DFT results

Crystal	Case	Method	Remark	Result
oxygen interstitial (O_i) in amorphous In-Zn oxide with In:Zn = 1:1	at a site where it rests at charge 0 as a peroxide ion, with O bonded to Zn at 1.99 Å, Zn at 2.16 Å, In at 2.21 Å, and O bonded to Zn at 2.12 Å, Zn at 2.19 Å, In at 2.30 Å, Fermi level at the conduction band minimum, against ½O2	r²SCAN	a learned potential made the glass; not checked against measurements, and a related check on crystals missed; one site in one model	E_form, charge state 0 0.72 eV; E_form, charge state -2 -0.02 eV
Ti(NH)Br adsorbate on the N/Ti-terminated TiN(100) facet	-	RPBE//rev-vdW-DF2	the same calculation in rev-vdW-DF2 missed its lab check	ΔE_form (ref. Ti(s), HBr(g), NH3(g), H2(g)) -1.62 eV
Cl_O in amorphous In-Ga-Zn-O (In:Ga:Zn = 4:1:1)	O site originally coordinated by Ga (2.07 Å) and three In (2.18, 2.19, 2.20 Å), E_F at the CBM, referenced to ½Cl2 and ½O2	HSE06	a learned potential made the glass; not checked against measurements; one site in one model	E_form, charge state +1 2.26 eV
SiH2N(C(CH3)(NCH(CH3)2))(CH(CH3)2) adsorbed on the Si termination of NiSi2(111)	-	optB88-vdW//rev-vdW-DF2	the same calculation in rev-vdW-DF2 missed its lab check	formation energy referenced to gas-phase CH4, NH3, SiH4 and H2 4.81 eV